Formula & Space group & Method & Remark & Result \\
\hline
La₃Pt₄Au₂ & C2/m & r²SCAN & - & calculated band gap including spin-orbit coupling 0.00 eV \\
Ba₂NbMoO₆ & Fm3̄m & r2SCAN+U & - & bulk elastic modulus 166 GPa \\
NiCo₂Se₆ & C2/m & r2SCAN+rVV10 & elastically unstable & stiffness coefficient c11 52.5 GPa; stiffness coefficient c12 59.4 GPa; stiffness coefficient c13 42.5 GPa; stiffness coefficient c22 146 GPa; stiffness coefficient c23 70.4 GPa; stiffness coefficient c33 121 GPa \\
SrYCuTe₃ & Cmcm & r2SCAN+rVV10 & - & number of electrons in occupied 4d states per Y atom 2.0; number of electrons in occupied 3d states per Cu atom 9.8; copper 3d band centre (filled states only, valence band top at zero) -2.23 eV; number of electrons in occupied 5s states per Te atom 1.8; tellurium 5s band centre (filled states only, valence band top at zero) -11.09 eV; number of electrons in occupied 5p states per Te atom 4.9 \\
KNa₂Tl₃F₆ & C2/m & r²SCAN & - & electric field gradient V_zz at K 3.22 ×10²¹ V/m²; quadrupole asymmetry parameter for potassium 0.64; K quadrupolar coupling magnitude 4.70 MHz; highest K NQR frequency 2.51 MHz; electric field gradient V_zz at Na -0.86 ×10²¹ V/m²; quadrupole asymmetry parameter for sodium 0.87 \\
AlTa3Te6 & Pnma & r2SCAN+rVV10 & - & density of electronic states at ε_F 0.49 per eV per atom \\
Pt₆Bi₂P & C2/m & r²SCAN & - & interband contribution to ε_2 at 3 eV 18; interband contribution to ε_2 at 5 eV 9.6 \\
C10H10Cl2N2OS & P-1 & r2SCAN+rVV10 & - & hole effective mass at 28° from [101̄] 15 m_e; hole effective mass at 24° from [11̄1] 24 m_e \\